First-principles data

The etch step (*O)SiF3 + CH3F(g) → *OCH3 + SiF4(g) (CH3F breaking the last Si-O back bond; once the site has reacted with 1 HF) on α-quartz SiO2(0001) with 9.7 geminal silanols per nm² (1.44 nm² cell) was studied in r²SCAN+rVV10, where its highest occupied orbital energy of the initial slab on the absolute vacuum scale equals -8.18 eV and its energy of the lowest unoccupied state of the initial slab, referenced to vacuum equals -1.93 eV.

Within r²SCAN+rVV10, the reaction Ge2H5* + H* → GeH2* + GeH4(g) (elimination from an adsorbed fragment; the group's GeH3 leaves with the other site's H, and its Ge atom bonds to that site) at two bonded surface atoms (Si-Ge2H5 and Si-H) on otherwise H-covered Si(110) (1.25 nm² cell) (remark: its k-points omit Γ, so the gap may be too wide) is found to have a top of the slab's occupied states referenced to vacuum before the step of -5.32 eV, an E_LUMO of the slab vs. vacuum (before the step) of -3.26 eV, a vacuum-aligned highest occupied eigenvalue of the slab in the final state without any gas-phase product of -5.10 eV and an energy of the slab's lowest unoccupied state relative to the vacuum level after reaction and removal of any gas-phase product of -3.17 eV.

Within r²SCAN+rVV10, the reaction InMe2* → InMe* + Me* (further dissociation; following InMe3 → InMe2* + Me*; the grafted In is bonded to two O of the surface) on bare m-HfO2(-111) (computational cell spanning 1.31 nm^2) is found to have a top of the slab's occupied states referenced to vacuum before the step of -5.53 eV, an E_LUMO of the slab vs. vacuum (before the step) of -2.23 eV and a change in the supercell dipole moment along the outward surface normal from the pre-reaction surface to the TS of 0.35 e Å.

The etch step (*Ge)GeHF2 + HF(g) → *GeH + GeHF3(g) (HF breaking the last Ge-Ge back bond) on Ge(111), with one H on each top Ge atom (1.25 nm² cell) was studied in r²SCAN+rVV10 (remark: its k-points omit Γ, so the gap may be too wide), where its highest occupied orbital energy of the initial slab on the absolute vacuum scale equals -5.08 eV, its energy of the lowest unoccupied state of the initial slab, referenced to vacuum equals -3.60 eV and its vacuum-aligned highest occupied level of the product slab, free of gaseous products equals -4.69 eV.

The etch step *AlF + HF(g) → *AlF-F + H (on 1 O), where F is shared with Al and Al (HF splitting its H-F bond) on fluorine-terminated α-phase Al2O3(1-102), terminal F 8.2 nm⁻², bridging F 8.2 nm⁻² (at a site with one Al that starts bonded to O at 1.83, O at 1.85, O at 1.88, O at 1.94, O at 2.00 and F at 1.93 Å, 1.22 nm² cell) was studied in r²SCAN+rVV10 (remark: the surface is metastable, as it has a lower form), where its highest occupied orbital energy of the initial slab on the absolute vacuum scale equals -11.29 eV and its energy of the lowest unoccupied state of the initial slab, referenced to vacuum equals -5.05 eV.

Within r²SCAN+rVV10, the etch step *Sn + *OH + HF(g) → *Sn-F + H2O(g) (HF turning OH into H2O) on hydroxylated rutile SnO2(110), with 4.7 terminal OH and 4.7 bridging OH per nm² (lateral cell size: 1.29 nm²) (remark: sensitive to the slab's thickness) is found to have a highest occupied orbital energy of the initial slab on the absolute vacuum scale of -7.49 eV, an energy of the lowest unoccupied state of the initial slab, referenced to vacuum of -5.20 eV, a vacuum-aligned highest occupied level of the product slab, free of gaseous products of -7.66 eV and a slab LUMO energy vs. vacuum after reaction, with any gas-phase product removed of -5.39 eV.